PBEsol run on BaSn (space group #63) finished: electronic density of states near the Fermi level (within about 0.2 eV) = 0.414 states/eV per atom
PBE run on ReFe₃ (space group #194) finished: electronic density of states near the Fermi level (within about 0.2 eV) = 0.989 states/eV per atom
r2SCAN run on Co₃Ga (space group #194), (0001)-oriented surface, 4.0 Å film finished: electronic density of states near the Fermi level (within about 0.2 eV) = 0.825 states/eV per atom, spin polarisation of the electronic states near the Fermi level = -66.46 %, largest single-site spin moment (m_max) = 1.885 Bohr magnetons
PBE run on FeCoSi₄ (space group #166), (11-20)-oriented surface, 5.7 Å film (remark: doubtful) finished: electronic density of states near the Fermi level (within about 0.2 eV) = 0.559 states/eV per atom
r²SCAN+D4 run on rhombohedral Bi (space group #166) finished: electronic density of states near the Fermi level (within about 0.2 eV) = 0.069 states/eV per atom
PBE run on HfTiC (space group #65), (100)-oriented surface, 14.1 Å film finished: electronic density of states near the Fermi level (within about 0.2 eV) = 0.712 states/eV per atom
PBE run on CoNiSi₄ (space group #166) finished: electronic density of states near the Fermi level (within about 0.2 eV) = 0.181 states/eV per atom
PBE run on TiN, (001)-oriented surface, 12.8 Å film finished: electronic density of states near the Fermi level (within about 0.2 eV) = 0.372 states/eV per atom
PBE run on ScCuSi, (10-10) thin film, about 11 Å thick (on the ordered crystal's own axes), with Li for the outermost Sc finished: electronic density of states near the Fermi level (within about 0.2 eV) = 0.475 states/eV per atom
PBE run on Si₃CGe₂ (space group #119), (100)-oriented surface, 7.2 Å film finished: electronic density of states near the Fermi level (within about 0.2 eV) = 0.246 states/eV per atom
PBE run on TiVO₄ (space group #65), (100)-oriented surface, 9.7 Å film finished: electronic density of states near the Fermi level (within about 0.2 eV) = 0.324 states/eV per atom, spin polarisation of the electronic states near the Fermi level = 97.60 %, largest single-site spin moment (m_max) = 0.974 Bohr magnetons
PBE run on Au₂Cu₂InSn (space group #107), (100)-oriented surface, 6.0 Å film finished: electronic density of states near the Fermi level (within about 0.2 eV) = 0.435 states/eV per atom